Computed values

Crystal & Space group & Functional & Mean distance from Y to its 8 nearest neighbours [Å] \\
\hline
monoclinic YH2S2Cl & P21/m & r2SCAN meta-GGA & 2.844 \\